Calculated properties

With HSE, we obtain for a native C interstitial (C$_\text{i}$) in 4H-silicon carbide (4H polytype, charge -1, spin 1/2, about Cs symmetry, nucleus: C with 4 Si at 1.85 to 1.89 Å, 2.8 Å from the atom with the most spin, mean of 2 alike) an A$_{iso}$(¹³C) of 15.2 MHz, a ¹³C anisotropic hyperfine parameter b (A∥ = a + 2b) of 1.95 MHz, a Voronoi atomic spin population ρ of 0.018 electrons, a s-orbital spin population in the atom's PAW sphere of 0.002 electrons and a N$_{p}$↑ − N$_{p}$↓ in the atom's PAW sphere of 0.009 electrons.